Simulation summary

[vdW-DF-cx] InTeI (C2/m), neutral In vacancy (V_{In}), 36-site supercell: net μ_spin per cell = 1 μ_B, maximum local spin moment = 0.434 μ_B
[HSE06] Rh3CoAl4 (P4/mmm): electronic density of states near the Fermi level (within about 0.4 eV) = 0.184 states/eV per atom, spin polarization near the Fermi level = 38.64 %, maximum local spin moment = 1.324 μ_B
[PBEsol] CrMoCN (P-3m1), (11-20) surface, 5.5 Å film: electronic density of states near the Fermi level (within about 0.2 eV) = 0.610 states/eV per atom, spin polarization near the Fermi level = 3.60 %
[r²SCAN+D3(BJ)-ATM] Zn4S3Te (R3m), (11-20) surface, 5.9 Å film: surface energy γ = 0.52 J/m^2
[HSE06] InGa3Al3Sb7 (P1), neutral O interstitial, 28-atom cell: calculated maximum gap around the Fermi energy = 1.131 eV, calculated energy of the lowest unoccupied state relative to the highest occupied state = 1.131 eV
[LDA] BaNiRuGe2 (I-4m2), (100) slab, d_slab = 8.1 Å: E_vac − EF = 3.30 eV
[MACE-MPA-0 (machine-learned potential)] BaCu2P2 (I4/mmm): Hill-averaged shear modulus GH = 27.81 GPa, VRH-averaged elastic modulus E = 71.85 GPa, C11 = 134.5 GPa, C12 = 8.21 GPa, C13 = 44.94 GPa, C33 = 64.76 GPa
[HSE06] LaZrAs (P4/nmm), (001) surface, 8.2 Å film: E_vac − EF = 2.55 eV
[HSE06] Fr3HBr2 (P-3m1): electron band mass = 0.43 m₀
[vdW-DF-cx] Ga7AlAs2Sb6 (Pm), neutral Sb vacancy (V_{Sb}) (site 5 of 6), 32-site supercell: calculated energy of the lowest unoccupied state relative to the highest occupied state = 0.000 eV
[PBEsol] InAlSe2 (C2/c): heat of formation = -0.64 eV per atom
[r²SCAN+rVV10] TiFeSi (Pnma), neutral Fe-on-Si antisite, 24-atom cell: electronic density of states near the Fermi level (within about 0.4 eV) = 0.620 states/eV per atom
[r2SCAN] CsKPb2Bi2 (Cm), substitutional As impurity at the Bi site (As_{Bi}), site fraction 1/12: ΔE_sub = 0.05 eV
[OFR2] CaCu2O3 (Pmmn): electronic density of states near the Fermi level (within about 0.4 eV) = 0.285 states/eV per atom
[r2SCAN] Hf6Zr2Mn (P-62m): electronic density of states near the Fermi level (within about 0.4 eV) = 1.076 states/eV per atom
[r2SCAN] Sr2La2CoTe2O12 (R-3): bulk modulus B0 = 113 GPa